Calculated properties

an optimally tuned hybrid (PBE-based) gives Li$_{5}$GaGe$_{2}$O$_{8}$ in P2$_{1}$, #4 a tuned fraction of short-range exact exchange of 33.2 % and a spread Ω of the Wannier function used in the optimal tuning of 0.89 Å².
r2SCAN+rVV10 predicts that Bi$_{6}$CuZr$_{6}$S$_{19}$Cl$_{5}$ in Pmn2$_{1}$, #31 has a modulus of rigidity of 17 GPa and a Young's modulus of elasticity of 42 GPa.
r²SCAN predicts that the NaPt$_{8}$ (001) surface in C2/m, #12 has a vacuum work function of 3.88 eV.
r²SCAN predicts that Li$_{6}$MgTe$_{4}$ in Cmcm, #63 has a calculated bandgap of 2.99 eV.
r2SCANh predicts that La$_{6}$Cu$_{7}$ScO$_{14}$ in R$\bar{3}$, #148 has a formation energy of -2.53 eV per atom.
r2SCAN+rVV10 gives Na8Au2Te5Cl30 in P-1 a modulus of rigidity of 6 GPa and a Young's modulus of elasticity of 17 GPa.
r2SCAN with independent particles and HSE06's gap predicts that silicon carbide (SiC) in Pnma, #62 (gap: HSE06, wavelength: 589, thickness: 500) has a spread of the absorption onset energy E$_{onset}$ between polarisations of 0.09 eV, an α(589 nm) of 0.00 per μm, a maximum theoretical power conversion efficiency (PCE) of a solar absorber layer 500 nm thick of 0.1 %, an independent-particle electronic dielectric constant of 6.25 and an Abbe value of 30.4. In the lab, SiC (phase not stated) shows an electronic permittivity of 6.7 (table mostly at 300 K).
the Bethe-Salpeter equation (on r2SCAN's bands) predicts that Zn$_{7}$Ge(SH)$_{8}$Cl$_{8}$ in P1, #1 (gap: HSE06) has a BSE binding energy of the lowest singlet exciton of 1.104 eV, a splitting between the lowest singlet and the lowest bright exciton of 0.000 meV, a splitting between the lowest singlet and the first non-dark singlet of 0.000 meV, a first bright exciton's total oscillator strength of 0.48 per nm³, an oscillator strength f of the lowest-energy bright exciton, maximized over light polarization of 1.4 per nm³ and an energy of the lowest singlet exciton relative to the lowest triplet of 964.6 meV.
r²SCAN gives the (102) surface of AgMnS2 in I-42d a vacuum work function of 5.78 eV.
r²SCAN predicts that K$_{2}$NiAs$_{2}$ in Cmcm, #63 has a net spin moment of 0.00 Bohr magnetons per atom.
r2SCAN, against HSE06's band edges gives P on S's site in LaScSeS2 in Pnma a donor level below the CBM of 1.85 eV, an acceptor level above the VBM of 0.75 eV, a depth of the deepest CTL from the closest band edge of 0.75 eV, an E$_{peak}$ of the acceptor emission of 1.35 eV and a classical capture barrier height in the configuration coordinate diagram of 0.97 eV.
HSE06 gives K$_{2}$BaSiTe$_{4}$ in P$\bar{4}$2$_{1}$c, #114 a calculated bandgap of 1.90 eV.